Computed values

the gas-phase dissociative ionization e⁻ + GaH3(PMe3) → GaH2(PMe3)⁺ + H + 2 e⁻ was studied in r²SCAN-D4//ωB97X-D3(BJ) (remark: not checked against measurements), where its thermochemical threshold energy at 0 K equals 8.69 eV. Within transition-state theory on PBE0-D3(BJ), the gas-phase reaction SiH3(NMe2) → SiH4 + MeN=CH2 (remark: not checked against measurements) is found to have a log10 of the high-pressure rate constant in s⁻¹ (200 °C) of -22.0, a log10 of the high-pressure rate constant in s⁻¹ (300 °C) of -15.9 and a log10 of the high-pressure rate constant in s⁻¹ (400 °C) of -11.5. a free-standing HfO₂ slab (parent phase: polar orthorhombic Pca21, orientation: (101), cation layers: 8) (slab at +1.5% equibiaxial strain, polar axis along [001], coverage of 1 OH⁻ (positive face) and 1 H⁺ (negative face) per 37 Å²) was studied in HSE06 on r²SCAN+rVV10 geometries (remark: not checked against measurements), where its surface energy (mean of both faces, relative to the equally strained crystal and free H2O at 0 K) equals 1.2 J/m², its energy relative to the bulk monoclinic (P21/c) phase without strain and free H2O at 0 K equals 449.9 meV per cation, its energy of the equally strained crystal that it was cut from relative to the bulk monoclinic (P21/c) phase without strain equals 88.0 meV per cation and its energy change from the bare film (per pair of charges put on the faces, taking up H2O, negative if favorable) equals -2.798 eV. Within rev-vdW-DF2, W in place of one Si atom 1.6 Å below the Ni/Si-terminated NiSi(010) surface (axes b < a < c) (remark: a host atom moved far off its site; metastable, as a structure with a displaced host atom lies lower) is found to have a height of W above the clean surface's top atoms of -1.36 Å, a displacement of W from the lattice site of 0.65 Å, a distance from W to the nearest Ni of 2.38 Å, a distance from W to the nearest Si of 2.42 Å, a Bader charge of W of 0.39 e and a largest displacement of a host atom of 1.50 Å. Within rev-vdW-DF2, the surface reaction W(CH₃)₅_ads → W(CH₃)₄_ads + CH₃_ads over W(110) (remark: this method missed its lab check; no saddle, as the path falls straight to the products) is found to have an energy of the proposed path's top above the adsorbed reactant of 0.07 eV. Within RPBE//r²SCAN+rVV10, the reaction Hf* + F* + SiH4(g) → HfH* + SiH3F(g) at a top Hf atom (originally bonded to 6 F) on non-crystalline HfF₄ (1.39 nm² surface cell) (remark: not checked against measurements; one site of one small amorphous model) is found to have a reaction energy of the ligand's uptake of 1.16 eV. the reaction NiCl2* → NiCl* + Cl* on Ni-terminated δ-Ni2Si(100) (axes b < a < c) was studied in rev-vdW-DF2, where its Ni-Cl distance in the transition state (breaking bond) equals 2.87 Å, its magnitude of the transition state's imaginary frequency (rigid slab) equals 103 cm-1, its net Bader charge on the adsorbate in the transition state equals -0.87 e and its zero-point correction to the forward barrier equals -0.01 eV. A C atom (bonded to H, 2 C and Co, and to 2 Mo of the surface) of intact adsorbed CoCp2 on clean Mo(110) surface (θ = 0.89 nm⁻²) was studied in r²SCAN on r²SCAN+rVV10 geometries (remark: partly dissociated, with a bond stretched by over 18%), where its Bader charge of C (ground state) equals -0.35 e, its Bader charge of C (with the core hole, counting its charge) equals -1.17 e and its adsorbate's gain of Bader electrons with the core hole (which overstates the charge transfer) equals 0.82. the gas-phase reaction CH3CH2OH + SiF(OSiH3)3 → HF + Si(OSiH3)3(OCH2CH3) (second reactant: a molecular model of a fluoride; surface modeled: silica) was studied in ωB97M-V//ωB97X-D3(BJ) (remark: not checked against measurements), where its activation enthalpy at 298 K (from separated reactants, singlet path) equals 70.5 kJ/mol. one Zn atom on unsupported monolayer h-BN with one missing N atom (as-landed position, atom supplied from below) was studied in r²SCAN+rVV10 (remark: this method missed its lab check), where its height above the sheet's mid-plane equals -2.44 Å. the perovskite modification of CaTiO₃ ((110) film, -2% biaxial epitaxial strain, Pnma) was studied in r²SCAN+rVV10 (remark: not checked against measurements), where its mean bond length of Ca equals 2.432 Å, its shortest bond of Ca equals 2.298 Å, its effective coordination number of Ca equals 7.6, its largest displacement of Ca from its ideal site equals 0.27 Å, its mean bond length of Ti equals 1.944 Å and its shortest bond of Ti equals 1.919 Å. Within rev-vdW-DF2, OH on CO-precovered Rh(111) (6.0 CO/nm²) (surface cell area 1.01 nm²) is found to have a shortest bond from adsorbate O to surface Rh of 2.12 Å and a O-H bond length within the adsorbate of 0.98 Å.